When tetragonal IrIn6 (space group P4/mmm, No. 123) (-3% isotropic strain within the (001) plane) is calculated with HSE06 (remark: doubtful), the total energy per atom referenced to zero strain is 14.22 meV/atom.
We ran r2SCAN+D3(BJ) on tetragonal BeGaAlSe4 (space group I-4, No. 82) (+1.6% isotropic strain within the (001) plane) and found that its total energy per atom referenced to zero strain is 2.853 meV/atom and its average in-plane normal stress (+ tensile, − compressive) is 1.263 GPa.
We ran PET-OMat-S+D3(BJ) (machine-learned potential) on RbAuC2 (space group P4/mmm) (-4.5% uniaxial strain along [001], other dimensions held) and found that its total energy per atom referenced to zero strain is 70.79 meV/atom and its tension-positive uniaxial stress is -21.09 GPa.
We ran r2SCAN on rhombohedral SnB2TiO6 (space group R-3, No. 148) (+1.6% isotropic strain within the (11-20) plane) and found that its total energy per atom referenced to zero strain is 3.961 meV/atom and its average in-plane normal stress (+ tensile, − compressive) is 3.482 GPa.